Simulation summary

c-Si, Sc interstitial (Sc_i), net charge +1, S = 1 spin state, roughly trigonal (C_3v) by DD-PBE0 on HSE06 geometries (remark: the ground state is unsure) -> sum of Sc atomic spin populations 0.48 electrons, sum of Si atomic spin populations 1.52 electrons